Compound & Space group & Method & Strongest infrared line [cm-1] & Strongest infrared line's intensity [km/mol] & Total infrared intensity [km/mol] & Highest polar longitudinal frequency [cm-1] \\
\hline
Sn$_{2}$SeS$_{3}$ & P$\bar{1}$ & r2SCAN+rVV10 and r2SCAN & 199 & 689 & 2186 & 343 \\
GeSiO4 & P3121 & DFT-r2SCAN & 976 & 1826 & 4308 & 1127 \\
Cd3ZnTe4 & I-42m & r2SCAN+rVV10 and r2SCAN & 146 & 400 & 1007 & 187 \\
LaAg2BiO2S2 & P4mm & DFT-r2SCAN & 269 & 2537 & 6753 & 516 \\
HgZnSe$_{2}$ & Pmn2$_{1}$ & r2SCAN+rVV10 and r2SCAN & 161 & 155 & 783 & 233 \\
Ba$_{2}$Zn$_{2}$ClF$_{7}$ & P2$_{1}$/m & DFT-r2SCAN & 113 & 284 & 2657 & 503 \\
CsLuS$_{2}$ & R$\bar{3}$m & r2SCAN+rVV10 and r2SCAN & 178 & 1046 & 1370 & 297 \\
rock salt strontium polonide & - & r2SCAN+rVV10 and r2SCAN & 108 & 263 & 263 & 144 \\
C$_{4}$H$_{7}$KO$_{6}$ & Cc & r2SCAN+rVV10 and r2SCAN & 2129 & 4585 & 15707 & 3510 \\
wadsleyite (magnesium orthosilicate) & Imma & DFT-r2SCAN & 910 & 735 & 4686 & 1042 \\
ZrVO$_{4}$F & C2/m & DFT-r2SCAN & 709 & 2111 & 9162 & 1070 \\
Sr$_{4}$AlRuO$_{8}$ & Cmmm & r2SCAN and HSE06 & 353 & 2191 & 13740 & 755 \\
IrSF & P3m1 & r2SCAN+rVV10 and r2SCAN & 249 & 831 & 1065 & 473 \\
RbBeF$_{3}$ & P2$_{1}$2$_{1}$2$_{1}$ & DFT-r2SCAN & 801 & 386 & 1525 & 1016 \\
Ba$_{3}$(BO$_{3}$)$_{2}$ (barium orthoborate) & R$\bar{3}$c & DFT-r2SCAN & 1182 & 3655 & 8115 & 1292 \\
CsTbCdTe$_{3}$ & Cmcm & r2SCAN+rVV10 and r2SCAN & 107 & 265 & 747 & 173 \\
W$_{2}$MoSe$_{6}$ & P3m1 & r2SCAN+rVV10 and r2SCAN & 287 & 85.2 & 149 & 355 \\
Rb3V5O14 & P31m & DFT-r2SCAN & 657 & 8654 & 31057 & 1055 \\
Sr2NiMoO6 & I4/m & PBEsol+U & 602 & 3517 & 11390 & 752 \\
CaLaMnCrO$_{6}$ & Pc & r2SCAN+U and HSE06 & 553 & 1495 & 12804 & 759 \\
perovskite dysprosium orthogallate & - & DFT-r2SCAN & 318 & 926 & 3893 & 657 \\
TlCl$_{2}$ & I4$_{1}$/a & r2SCAN+rVV10 and r2SCAN & 267 & 197 & 424 & 295 \\
Ba$_{4}$Hf$_{3}$TiO$_{12}$ & Amm2 & DFT-r2SCAN & 187 & 4825 & 24646 & 728 \\
Sr$_{2}$InWO$_{6}$ & P2$_{1}$/c & r2SCAN+U and HSE06 & 597 & 1353 & 9772 & 746 \\
ThB$_{4}$O$_{8}$ & C2/c & DFT-r2SCAN & 914 & 2674 & 14120 & 1273 \\
Na$_{2}$S$_{2}$O$_{3}$ (sodium thiosulfate) & P2$_{1}$/c & DFT-r2SCAN & 1118 & 602 & 2687 & 1175 \\
RbCu3S2 & C2/m & DFT-r2SCAN & 173 & 278 & 727 & 315 \\
BiNiF$_{5}$ & C2/c & r2SCAN+U and HSE06 & 412 & 895 & 2444 & 582 \\
Sr$_{2}$Zn$_{2}$As$_{3}$ & C2/m & DFT-r2SCAN & 170 & 389 & 1712 & 222 \\
phenacite (beryllium silicate) & - & DFT-r2SCAN & 693 & 1278 & 5909 & 1122 \\
KCdB3O6 & C2/c & DFT-r2SCAN & 1370 & 1831 & 8039 & 1540 \\
ramanite-(Rb) (RbB$_{5}$O$_{6}$(OH)$_{4}$·2H$_{2}$O) & - & r2SCAN+rVV10 and r2SCAN & 3042 & 4636 & 26065 & 3551 \\